Simulation summary

- gaseous HfCl(OH)3, name: chlorotrihydroxohafnium: PBE0-D3(BJ)//ωB97X-D3(BJ) (remark: not checked against measurements) ionisation energy (vertical) 10.74 eV, adiabatic IP 10.42 eV
- gaseous TeBr(NH2), name: amidobromotellurium: PBE0-D3(BJ)//ωB97X-D3(BJ) (remark: not checked against measurements) ionisation energy (vertical) 8.37 eV, adiabatic IP 8.17 eV, vertical electron affinity 0.41 eV, adiabatic EA 1.56 eV, anion vertical detachment energy 2.62 eV